First-principles data

LiHfIrSi (space group F-43m) by HSE06 hybrid DFT -> formation energy -0.97 eV atom⁻¹
LiMgPdPb (space group F-43m) by DFT (PBEsol) -> formation energy -0.45 eV atom⁻¹
CaNa2Se2 (space group P-3m1) by vdW-DF3-opt1 (remark: doubtful: it includes the strain energy of another functional's geometry) -> formation energy -1.46 eV atom⁻¹
Sr4PBiSe (space group I4mm) by DFT (PBEsol) -> formation energy -1.03 eV atom⁻¹
Mn4FeAl5 (space group P4/mmm) by PET-OMat-S (machine-learned potential) (remark: doubtful: it relaxed to a cell whose proportions differ from the given one's by over 8%) -> formation energy -0.30 eV atom⁻¹
Cd2Be2SSe3 (space group P3m1) by DFT (PBEsol) -> formation energy -0.61 eV atom⁻¹
K2CdGeSe3S (space group P2) by HSE06 hybrid DFT -> formation energy -0.91 eV atom⁻¹
ZrV3Co4Ge4 (space group Pm) by DFT-LDA (remark: doubtful: it includes the strain energy of another functional's geometry) -> formation energy -0.44 eV atom⁻¹